vapor-phase conversion of TaF5 and In(CH3)3 into Ta(CH3)F4 and In(CH3)2F by exchange of ligands
functional: ωB97X-D3(BJ)
new Ta–C bond length in the first product: 2.12 Å
first-product Mayer bond order for the newly created Ta–C bond: 1.10
Ta Hirshfeld charge (first product): 0.94 e
In–F internuclear separation for the new bond in the second-listed product: 1.98 Å
Mayer bond order between the newly bonded In and F atoms in the second product: 0.78
Hirshfeld charge on In in the second product: 0.68 e

diffusion of the pair of substitutional Sb and a vacancy on Si sites along the Σ11 (113)[1-10] symmetric tilt grain boundary in fluorite NiSi2
functional: r²SCAN
remark: not checked against measurements; may depend on the cell's width
ΔE_seg (reference: same defect in bulk NiSi2, negative = segregation favored): -1.53 eV

In-Ga-Zn oxide (amorphous, 2:1:3 metal atomic ratio), Zn atom (bonded to 4 O; 2.33 Å from the defect) at interstitial H (charge -1; as a hydroxyl; nearest metals Zn at 2.3 Å, Zn at 2.3 Å, Zn at 2.5 Å, Zn at 2.6 Å and Zn at 2.8 Å)
functional: LAK on r²SCAN geometries
remark: such values missed their lab check; a learned potential made the glass; metals trap two of the electrons, and in HSE06 such forms are almost never as stable as charge +1; includes a lasting rearrangement of the glass
C_Q(⁶⁷Zn): -29.4 MHz

clean AlAs(001)-c(4×4)β, neutral Sb atom on As's site, 1.28 nm² cell
functional: rev-vdW-DF2//r²SCAN+rVV10
remark: r2SCAN+rVV10 missed its lab check
E_seg(8→1) (negative = favourable): -1.04 eV
segregation energy from the eighth atomic layer to the second atomic layer (a fourfold site next to two anions) (negative if favourable): -0.49 eV
segregation energy from the eighth atomic layer to the second atomic layer (a threefold site next to one anion) (negative if favourable): -0.59 eV
E_seg, L8 → L4 (negative if favorable): -0.17 eV
energy change on moving the substituent from the eighth atomic layer to the sixth (negative if favourable): 0.03 eV

gaseous Cr(CO)4(CNMe)⁺, quartet, cation of: tetracarbonyl(methyl isocyanide)chromium
functional: ωB97X-D3(BJ)
remark: a ground state's spin is unsure
net atomic charge of chromium in the Hirshfeld scheme: 0.32 e
net charge on each carbonyl ligand from Hirshfeld population analysis: 0.10 e
Hirshfeld group charge of methyl isocyanide: 0.30 e
Hirshfeld spin population on the Cr atom: 2.60
ρ_spin per CO ligand (Hirshfeld): 0.07
Hirshfeld spin population on the methyl isocyanide ligand: 0.11

vapor-phase conversion of CoCl2 and SiH2Cl2 into CoHCl and SiHCl3 by exchange of ligands
functional: r²SCAN-D4//ωB97X-D3(BJ)
remark: not checked against measurements
298 K reaction enthalpy: 71.2 kJ mol⁻¹

MgZnO2 (Pmc21) with Ce on 3.12% of the Zn sites (6.6×10²⁰ cm⁻³), ordered alloy, periodic array of neutral dopants, at the undoped r2SCAN lattice, no spin-orbit coupling
functional: TASK on r²SCAN geometries
remark: the same calculation in HSE06 missed its lab check
BM shift (undoped host, RBA, same electron density n): 0.695 eV
electron optical mass (pristine host, rigid-band model, same carrier concentration): 0.459 m0
rigid-band unscreened plasma energy of the pristine host at equal electron density: 1.41 eV

hydroxylated monoclinic HfO2(-111), with 2.3 terminal OH and 2.3 bridging OH per nm², reaction O-TaCl4* + H2O → O-TaCl3(OH)* + HCl (co-reactant's ligand exchange; following O-H* + TaCl5 → O-TaCl4* + HCl; the grafted Ta is bonded to two O of the surface), 1.31 nm² cell
functional: HSE06-D3(BJ)//r²SCAN+rVV10
remark: the reference surface relaxed to a lower form; the surface rearranged as it relaxed
calculated gap between the highest occupied and lowest unoccupied levels of the unreacted thin slab (surface states included): 4.40 eV
highest occupied level of the slab relative to the vacuum level before the reaction: -8.18 eV
vacuum-referenced LUMO level of the slab prior to the reaction: -3.79 eV
calculated thin-slab band gap including surface states after the reaction and removal of any gaseous product: 4.77 eV
vacuum-referenced highest occupied level of the reacted slab once any volatile product has desorbed: -7.99 eV
lowest unoccupied eigenvalue of the final-state slab (E_vac = 0, any gas-phase product removed): -3.22 eV

reactant complex of the gas-phase ligand exchange TiCpCl3 + AlH3 → TiHCl3 + AlH2Cp, singlet
functional: ωB97X-D3(BJ)
separation of the aluminum and carbon atoms between which the reaction forms a bond: 3.45 Å
Al–C Mayer BO (bond made in the reaction): 0.02

α-cristobalite SiO2(101) with 4.9 single silanols per nm², reaction O-H* + AlMe2Cl → O-AlMe2* + HCl (first ligand exchange), 1.63 nm² cell
functional: HSE06-D3(BJ)//r²SCAN+rVV10 with a CCSD(T) cluster correction
remark: r2SCAN+rVV10 missed its lab check on barriers
E_a as the largest rise from a minimum to a saddle point: 0.73 eV
transition-state energy relative to the separated reactants: -0.73 eV
reverse barrier from an intermediate: 0.59 eV
effective barrier with desorption included (largest climb from any state to a later one along the reaction path): 0.73 eV

W (Pm-3n), Ag migration by the vacancy mechanism, on W's site, paired with a vacancy of W
functional: r²SCAN
remark: not checked against measurements
E_m (3D): 3.20 eV
peak energy of the highest impurity–vacancy exchange step, measured from the most strongly bound impurity–vacancy pair: 1.89 eV
solute–vacancy binding energy (positive = attractive): 0.44 eV

4H-SiC, Ga dopant on a Si site next to a F dopant on a C site, 4H polytype, charge +2, on the Si site with 4 C at 1.89 to 1.90 Å and the C site with 4 Si at 1.89 Å, atom: C with 3 Si at 1.85 to 1.88 Å and 1 Ga at 1.93 Å, 1.9 Å from the defect
functional: PBEsol ΔSCF on r²SCAN geometries
remark: such values missed their lab check
C 1s binding energy shift with respect to the corresponding site in the pristine bulk: 0.47 eV
C 1s core-level shift with respect to the site-averaged pristine bulk value: 0.49 eV

wurtzite AlN (P63mc), Mg on Al's site next to Zr on Al's site, charge -1, spin 1/2, about Cs symmetry, nucleus: Zr with 5 N at 1.99 to 2.73 Å, part of the defect and with the most spin
functional: HSE06
remark: hardly checked against measurements for such a metal; the orbital term is left out, and may be large; the isotropic part lacks core polarization
anisotropic component (A∥ − A_iso)/2 of the ⁹¹Zr hyperfine tensor: 19.1 MHz

otherwise clean GaSb(110), reaction AsH3(g) + CH3* → AsH2* + CH4(g) (exchange with a surface group; the molecule's H atom bonds to the surface group's C atom, and the rest of the molecule stays on the surface) at a surface Ga atom, a neighbouring Sb bears H, 1.58 nm² cell
functional: r²SCAN+rVV10
transition-state interatomic distance of the H–C bond made in the reaction: 1.45 Å
TS bond length of the As–H bond that is cleaved: 1.82 Å
TS bond length of the Ga–C bond that is cleaved: 2.17 Å
lower-bound estimate of the transition structure's imaginary frequency: 1183 cm⁻¹

fluorinated anatase TiO2(001) with 4.7 terminal F per nm², after adsorption of 0.8 HF per nm², 1.28 nm² cell
functional: HSE06//r²SCAN+rVV10
remark: a rebuilt layer, which a real surface needn't reach
highest occupied state of the slab's upper half relative to the vacuum level: -9.48 eV
lowest empty level of the top half of the slab, measured from vacuum: -5.52 eV

fourth transition state in the aqueous cleavage of the Si-N bond of Si(NH2)F2-NHSiH3 (a cluster model of silicon nitride) by HO2⁻ (keeping its O-O bond), 3 further explicit waters, etchant at 1 mol/L, associative path; at this point: H transfer
functional: B3LYP-D4/C-PCM
d(Si–N) for the bond to the leaving group: 1.907 Å
abs(ν_imag): 800 cm⁻¹

Lu2Ni2In (No. 65), (110) top surface, current along [001], single crystal with fully diffuse surfaces, with the a axis shorter than b
functional: r²SCAN + a Boltzmann size-effect model
remark: not checked against measurements; its bulk resistivity comes from a calculation that missed its lab check
ρ(295 K) of a square wire, w = h = 5 nm: 22.2 μΩ-cm
ρ(295 K) of a square wire, w = h = 10 nm: 17.6 μΩ-cm
ρ(295 K) of a square wire, w = h = 20 nm: 14.9 μΩ-cm

GaN, Fe dopant on a Ga site next to a B dopant on a Ga site, charge -1, spin 2, about C1 symmetry, nucleus: Ga with 4 N at 1.90 to 2.01 Å, 3.09 Å from the atom with the most spin
functional: DD-PBE0 on HSE06 geometries
remark: the isotropic part lacks core polarization
gallium-69 contact hyperfine constant: 7.58 MHz
axial hyperfine coupling constant b of ⁶⁹Ga (with A∥ = a + 2b): 0.54 MHz

gas-phase dissociation HfCp(NH2)2 → Hf(NH2)2 + Cp
functional: CCSD(T)//ωB97X-D3(BJ)
remark: not checked against measurements; the spin-orbit correction may lower a closed shell slightly too much
BDE at 0 K: 4.20 eV

Cu2Al3 (No. 164), free-standing (0001) nanofilm (thickness 2 nm), 20 atomic layers, both faces Al-terminated and cut 0.95 Å above the next Cu layer, 300 K, current along [1-100]
functional: r²SCAN
remark: not checked against measurements; magnetic here, unlike the bulk, perhaps spuriously; another spin state competes
conductance per unit width in the ballistic limit: 15.1 G₀/nm
ballistic electrical conductance divided by cross-section area: 0.587 ×10¹⁵ S/m²
ballistic conductance per unit area normalised by its bulk value: 1.05
conductivity relative to bulk at the same constant relaxation time: 0.903
majority-spin fraction of the ballistic conductance: 53 %

transition state for O diffusion into Ni/Si-terminated NiSi(010), axes b < a < c, the most weakly bound atom of an adsorbed layer of 5.2 O atoms/nm² (3 per cell), with the others left on the surface, between its most stable site up to 2.15 Å deep and that 2.15 to 4.3 Å deep
functional: rev-vdW-DF2
remark: a whole plane shifted sideways, so it may depend on the slab's size; rough, as the saddle is mainly a motion of other atoms; the saddle leads to a state with a displaced host atom
O vibrational frequency (lower of two transverse modes, frozen lattice): 406 cm⁻¹
higher of the two O vibrational frequencies perpendicular to the path (host atoms fixed): 596 cm⁻¹

hydrogen-terminated silicon (110) surface (one H per topmost atom) after uptake of 1.6 HF per square nanometer, recoil ejection of H from the surface, kick along the outward normal to the H atom, which has 1 H-Si bond to the surface and lies 0.71 Å below the highest atom, 1.25 nm² cell at 0 K, one trajectory after a recoil of 4.434 eV
functional: r²SCAN molecular dynamics
outward z-displacement of H at time 1.88 fs: 0.54 Å
outward z-displacement of H at time 3.95 fs: 1.07 Å
outward z-displacement of H at time 6.54 fs: 1.58 Å
outward z-displacement of H at time 10.15 fs: 2.06 Å
outward z-displacement of H at time 14.98 fs: 2.52 Å
outward z-displacement of H at time 22.2 fs: 3.03 Å

amorphous In-Ga-Zn oxide (In:Ga:Zn = 1:4:1), O atom (bonded to 3 Ga; 2.47 Å from the defect) at interstitial H (charge -1; as H on metal; nearest metals Ga at 1.6 Å, Zn at 1.8 Å, Ga at 2.8 Å, Ga at 2.9 Å and Ga at 3.0 Å)
functional: HSE06 on r²SCAN geometries
remark: such values missed their lab check; a learned potential made the glass; usually not the lowest form at this charge
oxygen-17 quadrupolar coupling C_Q: 7.03 MHz

Si on C's site near the interface of SiO2 on the polar faces of 4H-SiC (model 3), 0.5 Å into the 4H-SiC from interface 2, the C face, (000-1), of 4H-SiC against SiO2, at a site bonded to 4 Si
functional: TASK
remark: one site in one model; includes a wider rearrangement of the stack; not converged with the cell's size; the same calculation in HSE06 missed its lab check
+1/0 CTL referenced to the 4H-SiC VBM: 0.40 eV